formula; space group; case; functional; remark; result
CaCu; No. 63; fixed SrCu cell; DFT-r2SCAN; -; "mean nearest-neighbour distance 2.761 Å; average distance from the Ca site to its 6 nearest neighbors 3.207 Å"
Zr2Sn; No. 139; fixed Ta2Sn cell; DFT-r2SCAN; -; "mean nearest-neighbour distance 2.906 Å; average distance from the Zr site to its 14 nearest neighbors 3.123 Å"
Al2BP3; No. 119; shear strain of +6.75% between the [110] and [001] directions; DFT-r2SCAN; -; "mean nearest-neighbour distance 2.183 Å; smallest first-neighbour distance of boron 2.069 Å; longest B bond length in the first coordination shell 2.139 Å"
CaMgSe2; No. 166; fixed CaMgS2 cell; DFT-r2SCAN; -; "mean nearest-neighbour distance 2.689 Å; average distance from the Se site to its 6 nearest neighbors 2.728 Å"
TaNi2Al; Fm-3m; on the lattice of HfNi2Al; DFT-r2SCAN; -; "mean nearest-neighbour distance 2.616 Å; average distance from the Ta site to its 8 nearest neighbors 2.616 Å"
B2NP; No. 31; shear strain of +3.6% between the [100] and [010] directions; DFT-PBEsol; -; "mean nearest-neighbour distance 1.669 Å; smallest first-neighbour distance of phosphorus 1.856 Å; longest P bond length in the first coordination shell 1.964 Å"
Hg2CdTe3; No. 44; fixed Hg2ZnTe3 cell; DFT-r2SCAN; -; "mean nearest-neighbour distance 2.773 Å; average distance from the Cd site to its 4 nearest neighbors 2.771 Å"
TaV2SiC4; P3m1; +2% biaxial strain in the (10-10) plane, other dimensions held; DFT-r2SCAN; -; "mean nearest-neighbour distance 1.966 Å; smallest first-neighbour distance of carbon 1.926 Å; longest C bond length in the first coordination shell 2.084 Å"
MgTiO3; No. 155; fixed MgHfO3 cell; DFT-r2SCAN; -; "mean nearest-neighbour distance 2.030 Å; average distance from the Ti site to its 6 nearest neighbors 2.074 Å"
SiP; No. 186; -; r²SCAN+D3(BJ); doubtful; "mean nearest-neighbour distance 2.321 Å; shortest Si nearest-neighbor distance 2.321 Å"
GaGe2Bi; No. 122; fixed GaGe2Sb cell; DFT-r2SCAN; -; "mean nearest-neighbour distance 2.503 Å; average distance from the Bi site to its 4 nearest neighbors 2.718 Å"
cubic CaZrF6; -; (001) in-plane biaxial strain of +2.4%, no out-of-plane cell relaxation; DFT-r2SCAN; -; "mean nearest-neighbour distance 2.054 Å; smallest first-neighbour distance of calcium 2.248 Å; longest Ca bond length in the first coordination shell 2.336 Å"
CrPt3; No. 221; fixed CrAu3 cell; DFT-r2SCAN; -; "mean nearest-neighbour distance 2.891 Å; average distance from the Pt site to its 12 nearest neighbors 2.891 Å"
MgZn4Se5; No. 119; (001) in-plane biaxial strain of -4.5%, no out-of-plane cell relaxation; DFT-r2SCAN; -; "mean nearest-neighbour distance 2.396 Å; smallest first-neighbour distance of magnesium 2.476 Å; longest Mg bond length in the first coordination shell 2.476 Å"
SrCu2SiAs; No. 107; fixed SrPd2SiAs cell; DFT-r2SCAN; -; "mean nearest-neighbour distance 2.617 Å; average distance from the Cu site to its 4 nearest neighbors 2.520 Å"
Mg2LuAg; F-43m; on the lattice of Mg2LaAg; DFT-PBEsol; -; "mean nearest-neighbour distance 3.130 Å; average distance from the Lu site to its 8 nearest neighbors 3.130 Å"
Ca4AuCu; No. 97; (001) in-plane biaxial strain of +2%, no out-of-plane cell relaxation; DFT-r2SCAN; -; "mean nearest-neighbour distance 3.176 Å; smallest first-neighbour distance of copper 3.176 Å; longest Cu bond length in the first coordination shell 3.333 Å"
CaY3Pt4Zn2; No. 5; fixed CaY3Pt4Cd2 cell; DFT-r2SCAN; -; "mean nearest-neighbour distance 2.788 Å; average distance from the Zn site to its 4 nearest neighbors 2.732 Å"
MgLa2SnO6; No. 148; +2.4% [0001] uniaxial strain, lateral dimensions fixed; DFT-r2SCAN; -; "mean nearest-neighbour distance 2.129 Å; smallest first-neighbour distance of lanthanum 2.381 Å; longest La bond length in the first coordination shell 2.381 Å"
VNb2TaC4; No. 25; fixed TiNb2TaC4 cell; DFT-PBEsol; -; "mean nearest-neighbour distance 2.178 Å; average distance from the V site to its 6 nearest neighbors 2.177 Å"
MgSr2Al7; No. 115; fixed MgLa2Al7 cell; DFT-r2SCAN; -; "mean nearest-neighbour distance 2.771 Å; average distance from the Sr site to its 16 nearest neighbors 3.471 Å"
WTaCu2; No. 187; fixed TiTaCu2 cell; DFT-r2SCAN; -; "mean nearest-neighbour distance 2.737 Å; average distance from the W site to its 12 nearest neighbors 2.739 Å"
GeSi5; No. 156; (0001) in-plane biaxial strain of -2.25%, no out-of-plane cell relaxation; DFT-r2SCAN; -; "mean nearest-neighbour distance 2.328 Å; smallest first-neighbour distance of silicon 2.323 Å; longest Si bond length in the first coordination shell 2.380 Å"
MoAl2; No. 59; fixed TiAl2 cell; DFT-r2SCAN; -; "mean nearest-neighbour distance 2.752 Å; average distance from the Mo site to its 12 nearest neighbors 2.843 Å"
Ga2Al2P3Sb; No. 160; shear strain of +6.75% between the [0001] and [1-100] directions; DFT-HSE06; -; "mean nearest-neighbour distance 2.394 Å; smallest first-neighbour distance of aluminum 2.369 Å; longest Al bond length in the first coordination shell 2.563 Å"
GaAlAsSb; No. 26; (100) in-plane biaxial strain of +1%, no out-of-plane cell relaxation; DFT-HSE06; -; "mean nearest-neighbour distance 2.533 Å; smallest first-neighbour distance of antimony 2.648 Å; longest Sb bond length in the first coordination shell 2.674 Å"
SnB2TiS6; No. 148; (0001) in-plane biaxial strain of +1%, no out-of-plane cell relaxation; DFT-HSE06; -; "mean nearest-neighbour distance 1.991 Å; smallest first-neighbour distance of sulfur 1.817 Å; longest S bond length in the first coordination shell 1.817 Å"
Pb2CdSnTe4; No. 99; (110) in-plane biaxial strain of -2.4%, no out-of-plane cell relaxation; DFT-r2SCAN; -; "mean nearest-neighbour distance 3.025 Å; smallest first-neighbour distance of lead 3.111 Å; longest Pb bond length in the first coordination shell 3.267 Å"
ScAlO3; No. 11; (100) in-plane biaxial strain of +3%, no out-of-plane cell relaxation; DFT-r2SCAN; -; "mean nearest-neighbour distance 1.876 Å; smallest first-neighbour distance of oxygen 1.775 Å; longest O bond length in the first coordination shell 2.192 Å"
Sr3Bi2O8; R-3m; on the lattice of Sr3V2O8; DFT-r2SCAN; -; "mean nearest-neighbour distance 2.022 Å; average distance from the Bi site to its 4 nearest neighbors 1.931 Å"
Zn3S2Te; I-4m2; +3.6% biaxial strain in the (001) plane, other dimensions held; DFT-HSE06; -; "mean nearest-neighbour distance 2.481 Å; smallest first-neighbour distance of tellurium 2.655 Å; longest Te bond length in the first coordination shell 2.655 Å"
Sn3Ge3SeSTe4; No. 8; -; DFT-PBEsol; doubtful: the cells may differ in a second way, such as a distortion that only some of them made, so their differences needn't come from the stated change; "mean nearest-neighbour distance 2.784 Å; lattice constant a 22.15 Å; lattice constant c 7.300 Å; average distance d_avg from Se to the 3 nearest atoms 2.808 Å"